Crystal & Case & Theory & Remark & Result \\
\hline
α-cristobalite SiO2(101) with 4.9 single silanols per nm² & reaction O-Zr(NMe2)3* + NH2 → O-Zr(NMe2)2(NMeCH2)* + NH3 (hydrogen abstraction by a radical; following O-H* + Zr(NMe2)4 → O-Zr(NMe2)3* + HNMe2; the grafted Zr is bonded to one O and one OH of the surface), 1.63 nm² cell & transition-state theory on r2SCAN+rVV10 & not checked against measurements; a lower path may exist; depends on whether the radical takes a hydrogen bond; the starting surface has a lower form & log10 r (r in s⁻¹ per free site), from the gas phase at 1 Torr and 100 °C 4.8; log10 r (r in s⁻¹ per free site), from the gas phase at 1 Torr and 200 °C 4.6; log10 r (r in s⁻¹ per free site), from the gas phase at 1 Torr and 300 °C 4.5; log10 r (r in s⁻¹ per free site), from the gas phase at 1 Torr and 400 °C 4.4 \\
Ge(111), with one H on each top Ge atom & etch step Cl2(g) → Cl (on a further Ge) + Cl (on the site's neighbour Ge), with the surface's Ge-Ge and Ge-Ge parted, and Ge-H formed (the first reaction of Cl2 near the Ge-Ge back bond of (*Ge)3GeH), 1.25 nm² cell & transition-state theory on RPBE//r2SCAN+rVV10 & r2SCAN+rVV10 missed its lab check on barriers; a lower path may exist; another bond may react more easily & log₁₀ of the barrier-crossing rate (s⁻¹ per free site) from the gas phase at 25 °C and 1 Torr -9.1; log₁₀ of the barrier-crossing rate (s⁻¹ per free site) from the gas phase at 250 °C and 1 Torr -4.1; log₁₀ of the barrier-crossing rate (s⁻¹ per free site) from the gas phase at 600 °C and 1 Torr -1.3 \\
(2×1) Si(100) with one hydrogen atom chemisorbed on each atom of the surface dimers & etch step (*Si)2(*SiH)Si(OCH3) + HCl(g) → (*Si)2SiCl(OCH3) + *SiH2 (HCl breaking the Si-Si dimer bond), simulation box with 1.18 nm² in-plane area & transition-state theory on HSE06-D3(BJ)//r2SCAN+rVV10 & r2SCAN+rVV10 missed its lab check on barriers & log₁₀ of the barrier-crossing rate (s⁻¹ per free site) from the gas phase at 25 °C and 1 Torr -14.4; log₁₀ of the barrier-crossing rate (s⁻¹ per free site) from the gas phase at 250 °C and 1 Torr -6.9; log₁₀ of the barrier-crossing rate (s⁻¹ per free site) from the gas phase at 600 °C and 1 Torr -2.8; common logarithm of the rate coefficient in s⁻¹ for crossing the barrier from the adsorbed state at 25 °C -10.6; common logarithm of the rate coefficient in s⁻¹ for crossing the barrier from the adsorbed state at 250 °C -0.6; common logarithm of the rate coefficient in s⁻¹ for crossing the barrier from the adsorbed state at 600 °C 4.7 \\
amorphous Si3N4 with 4.3 F and 4.3 NH per nm² & etch step (*N)SiF3 + Cl(g) → *N• + SiClF3(g) (Cl• breaking the last Si-N back bond, from the Si side; once the site has reacted with 2 HF), Si site, starting bonds (Å): F 1.57, F 1.58, F 1.58, N 1.67, cell 1.16 nm² & transition-state theory on RPBE//r2SCAN+rVV10 & r2SCAN+rVV10 missed its lab check on barriers; a higher saddle may lie on the way; its edge-sharing tetrahedra may be unusually reactive; one patch of a glass that a learned potential made; one site of one small amorphous model; semilocal DFT tends to lower or remove radicals' barriers; the surface is metastable, as it has a lower form; without the halogen atom's spin-orbit coupling & log10 r (r in s⁻¹ per free site) from the gas phase at 1 Torr, 600 °C 4.0 \\